First-principles data

According to r2SCAN+SOC, GaCuLa(10-10) surface (space group No. 189) (thickness t = 6.1 Å) has a work function of 2.55 eV. According to rev-vdW-DF2, a sheet of HfSHBr (space group R3m) (2 layers) (remark: doubtful) has a conduction band minimum below the vacuum level of 5.96 eV. According to r2SCAN meta-GGA, Ge4C(11-20) surface (space group No. 166) (thickness t = 7.4 Å) has an average nearest-neighbor distance ⟨dNN⟩ of 2.141 Å, a height difference between the highest and lowest nuclei in the film of 6.727 Å and a minimum nearest-neighbour distance of 1.885 Å. At the DFT-LDA level, Bi substituting for Li (site 2 of 2) in hexagonal LiO (space group P63/mmc) (1 in 16) (remark: doubtful: the moment doesn't fit the electron count, so bands are partly filled on this k-mesh) shows a net spin magnetization integrated over the cell of 0.875 Bohr magnetons and a maximum atom-resolved spin moment of 0.337 Bohr magnetons. According to HSE06 hybrid DFT, Si2S (space group No. 11) has a theoretical band gap of 0.70 eV. At the r2SCAN meta-GGA level, RhRu4(10-10) surface (space group No. 164) (thickness t = 9.3 Å) shows a density of states N(E) averaged over approximately EF ± 0.2 eV of 1.250 states/eV per atom. According to DFT (PBEsol), Ba on the La site in La2SrS2F4 (space group No. 139) (substitution level 1/10) (remark: doubtful) has a net spin magnetization integrated over the cell of 0.488 Bohr magnetons and a maximum atom-resolved spin moment of 0.048 Bohr magnetons. According to r2SCAN meta-GGA, Mo on the Ti site in AlTi2C MAX phase (substitution level 1/16) has a lattice parameter along the a axis of 3.052 Å, a c of 13.66 Å, a mean distance between the dopant and its 3 nearest neighbours of 2.103 Å and a relative change in mean atomic volume of -0.658 %. According to r2SCAN meta-GGA, a neutral He interstitial defect in MnTiF6 (manganese(II) hexafluorotitanate) (space group No. 225) (32-atom host supercell) has a net spin magnetization integrated over the cell of 20 Bohr magnetons and a maximum atom-resolved spin moment of 4.404 Bohr magnetons. According to r2SCAN meta-GGA, a neutral Ge-site vacancy in W2GeSi3 (space group No. 11) (24-atom cell, μi = μi(pure element)) has a ΔEf of 1.92 eV. According to DFT (PBEsol), ZnCu2GeS2Se2 (space group No. 31) has a formation energy per atom of -0.42 eV/atom. At the HSE06 hybrid DFT level, In2Mg2Ca3(010) surface (space group No. 71) (thickness t = 10.0 Å) (remark: doubtful: it includes the strain energy of another functional's geometry) shows an E_surf of 0.81 J/m².